Within r²SCAN+rVV10, a shorted capacitor of wurtzite Al0.67Sc0.33N (0001) between Mo(110) electrodes (10 cation planes thick, ordered alloy with zigzag chains of the rarer cation, bcc Mo strained to fit the film, abrupt single-domain model, at the interface that the polarization points toward) (remark: not checked against measurements) is found to have a 2D density of Sc(film)···Mo(electrode) close contacts of 15.7 per nm², a minimum Sc(film)–Mo(electrode) interatomic distance d_min of 2.80 Å and an interatomic distance averaged over Sc(film)···Mo(electrode) contacts of 3.44 Å.